HfZr2N3 in P-3m1, #164, substitutional Nb impurity at the Zr site, 1 in every 8 substituted by WC (remark: doubtful: it includes the strain energy of another functional's geometry) → energy of substitution 1.58 eV
TaMoS2Se2 in P-6m2, I substituting for Se, 1 in 8 by DFT (r2SCAN) (remark: doubtful: it includes the strain energy of another functional's geometry) → energy of substitution 0.88 eV
2H-SiC in P63mc, B substituting for C, under +1.5% of biaxial strain in the (0001) plane, 1 in 18 by MACE-MPA-0 (machine-learned potential) → energy of substitution 1.60 eV
SnPtSe4 in P2/m, Sb substituting for Se (next to 1 Pt and 2 Sn), 1 in 16 by DFT-PBEsol (remark: doubtful: it includes the strain energy of another functional's geometry) → energy of substitution 0.86 eV
HfNb2CN2 in P-3m1, #164, substitutional Zr impurity at the Hf site, 1 in every 4 substituted by DFT-PBEsol → energy of substitution 0.01 eV
silica (SiO2) in R32, #155, substitutional Bi impurity at the Si site, 1 in every 9 substituted by DFT-PBE (remark: doubtful) → energy of substitution 6.98 eV
HfTaNbC3 in I4mm, #107, substitutional Sn impurity at the Nb site, 1 in every 5 substituted by DFT-PBEsol → energy of substitution 5.27 eV
TiCrP in P-62m, #189, substitutional Nb impurity at the Cr site, 1 in every 9 substituted by rSCAN (remark: doubtful: it includes the strain energy of another functional's geometry) → energy of substitution 0.56 eV
ordered Zr0.75Hf0.25Se2, substitutional Cl impurity at the Se site (site 2 of 6) in a sheet, 1 in every 24 substituted by DFT (r2SCAN) (remark: doubtful) → energy of substitution 0.05 eV
InH2F in P4/mmm, #123, substitutional O impurity at the F site, 1 in every 8 substituted by SevenNet-l3i5 (machine-learned potential) → energy of substitution 3.64 eV
Si2GeSn in Pmm2, Ga substituting for Si (next to 2 Si and 2 Sn), under -2.4% of biaxial strain in the (001) plane ({001} on the underlying tetragonal axes), 1 in 16 by PET-OMat-S (machine-learned potential) → energy of substitution -0.04 eV
ordered W0.5Mo0.5STe in P-6m2, #187, substitutional P impurity at the S site, at a (0001) biaxial strain of -1.6% (ordered structure's axes), site fraction 1/8 by DFT (LDA) (remark: doubtful: it includes the strain energy of another functional's geometry) → energy of substitution 1.30 eV